Simulation summary

Calculations on the (110) SnCa2Ge2 surface [P4/mbm, #127] with r2SCAN meta-GGA yield a surface energy of 0.65 J m⁻².

With G0W0@r2SCAN, we obtain for Sn2Mo [P6_222, #180] a hot-electron lifetime at 2 eV (G0W0) of 8.3 fs, an electron IMFP at 2 eV (G0W0) of 1.77 nm, an electron IMFP at 5 eV (G0W0) of 0.8 nm, a G0W0 hole lifetime at 2 eV of 6.5 fs and an inelastic mean free path (IMFP) of 2 eV holes from G₀W₀ of 1.4 nm.

Calculations on Mo2B3 [Cmcm, #63] with r2SCAN meta-GGA yield a volume per atom of 9.3 Å3/atom.

Calculations on Ta3Be2 [P4/mbm] with the Boltzmann equation for a metal (on r2SCAN's electron-phonon coupling, with PBEsol's spin-orbit correction) yield an electron λ_mfp (300 K, r2SCAN, any SOC correction applied) of 3.1 nm, a ρph(300 K) of 33.47 μΩ-cm, an electrical resistivity of a square nanowire 8 nm wide at 300 K (r2SCAN, with any SOC correction) of 28.8 μΩ-cm, an electron Drude lifetime τD at T = 300 K from r2SCAN, with spin–orbit correction if any of 7.0 fs, a ρ_max/ρ_min over directions (r2SCAN, SOC-corrected where applicable) of 1.89 and a ρph(300 K) along the best-conducting direction (r2SCAN, SOC-corrected where applicable) of 22.94 μΩ-cm.

With r2SCAN+DMFT at 600 K with a fixed double counting, paramagnetic, we obtain for Mn6ZrSi6 [P6/mmm, #191] (double counting: fixed, kelvin: 600) an Eg (DMFT, paramagnetic) of 0.0 eV and a maximum root-mean-square z component of the instantaneous local moment in DMFT of 2.16 Bohr magnetons.

With r2SCAN meta-GGA, we obtain for V5Mg8O16 [C2/m, #12] an E_form of -2.77 eV/atom.

Calculations on LaTiSbO6 [P312] with r2SCAN meta-GGA yield a lattice thermal conductivity along the a axis at 300 K from the Boltzmann transport equation with r2SCAN of 5.30 W m-1 K-1, a κ_lat,b (300 K, BTE, r2SCAN) of 5.30 W m-1 K-1, a lattice thermal conductivity along the c axis at 300 K (BTE, r2SCAN) of 4.29 W m-1 K-1, a r2SCAN BTE mean free path Λ50 at 50% thermal conductivity accumulation at 300 K of 15.6 nm, a κL (avg., isotopically pure, 300 K, r2SCAN-BTE) of 4.98 W m-1 K-1 and a four-phonon contribution to the total scattering rate of heat-carrying phonons at 300 K (BTE, r2SCAN) of 4.4 %.

With r2SCAN+rVV10, we obtain for Al2CS [Pna2_1, #33] a net magnetization of 0.00 μB per atom.

Calculations on BaZn3Al2 [Cmcm] with r2SCAN meta-GGA yield a volume per atom of 20.5 Å3/atom.

Calculations on the (023) Zr8O3N surface [P2/m, #10] with r2SCAN meta-GGA yield a surface energy of 1.99 J m⁻².

With r2SCAN meta-GGA, we obtain for InMgSc [P6_3/mmc, #194] a volume per atom of 22.1 Å3/atom.

With r2SCAN meta-GGA, we obtain for the (100) TaLaBa2O6 surface [C2/m, #12] a surface energy of 0.98 J m⁻².

With vdW-DF-cx, we obtain for InHg8 [I4/mmm, #139] a net magnetization of 0.00 μB per atom.

Calculations on xenotime-type ScAsO4 (wavelength: 193, thickness: 1000, diameter: 30, bias: 2, gap: G0W0, bands: semilocal) with a photodiode's simulation (drift-diffusion, with G0W0's gap and AMSET on r2SCAN's bands) yield a photodiode quantum efficiency (QE) at 193 nm of 0.00 % and a bandwidth × quantum efficiency of 0.00 GHz.

Calculations on PbVTiC [P-3m1, #164] with r2SCAN meta-GGA yield a bulk modulus K of 124 GPa.

Calculations on ThGaSbO6 [P312, #149] with r2SCAN meta-GGA yield a net magnetization of 0.00 μB per atom.

Calculations on TaWB [Cmcm] with r2SCAN meta-GGA yield an average interband ε2 from 800 to 2500 nm of 36.2, an average 700–1350 nm optical absorption per particle volume for a small spherical nanoparticle in water of 4.9 μm² per μm³ and an average 400–700 nm optical absorption per particle volume for a small spherical nanoparticle in water of 11.3 μm² per μm³.

Calculations on Ca2Tl2N [P-3m1] with rev-vdW-DF2 yield a mass density of 7.13 g/cm3, an energy above the convex hull of competing phases of -35 meV/atom and a D(EF) of 0.30 per eV per atom.

With r2SCAN, from the optical spectrum, we obtain for GaCu7 [Fm-3m, #225] a ħω_p (Drude) of 7.77 eV.

With r2SCAN+rVV10, we obtain for GeSi3Te4 [R3m] a bulk modulus K of 40 GPa.

With r2SCAN+rVV10, we obtain for CdAlSbS [R3m] an E_form of -0.56 eV/atom.

With HSE06, with r2SCAN's spin-orbit correction, we obtain for YInO3 [P63cm] a computed energy gap of the photodiode's absorbing layer of 3.57 eV.

With r2SCAN meta-GGA, we obtain for the (110) GaFeTa4 surface [P4/mcc, #124] a surface energy of 2.83 J m⁻².

With r2SCAN+rVV10, for the best-conducting or the mean polarisation, we obtain for Sc5P3 [P63/mcm] (wavelength: 520, thickness: 10) (remark: above a zero of ε1 at 1.03 eV that is too damped to count) a first plasmon energy Ep (best-conducting or mean polarisation) of 17.25 eV.